DFT results

cubic Rh-Pt compound RhPt3 in Pm-3m, (111)-oriented surface, 9.0 Å film / DFT (r2SCAN) / work function: 5.64 eV
rhombohedral Ba-Ag-Al compound BaAg2Al in R-3m / r2SCAN+D3(BJ) / energy of formation: -0.22 eV per atom
Ag2GeS2Te in Imm2, (100) surface, 8.3 Å film / optB88-vdW / ionization potential: 5.65 eV
Pt2AuTe3 in P-3m1, (0001) surface, 5.1 Å film / DFT (r2SCAN) / density of states within about 0.2 eV of the Fermi level: 0.260 states/eV per atom